Calculated properties

[r2SCAN+rVV10] Cd2 Cl7 Cs1 Na2 [I4/mmm, No. 139]: formation energy from the elements = -1.83 eV atom⁻¹
[r²SCAN] Ti2MnIr [P4/mmm]: formation energy from the elements = -0.67 eV atom⁻¹
[r²SCAN] Zr4TiRu5 [P4/mmm]: formation energy from the elements = -0.72 eV atom⁻¹
[r²SCAN] Ac2 Lu1 O7 Sb1 [Imma, No. 74]: formation energy from the elements = -3.16 eV atom⁻¹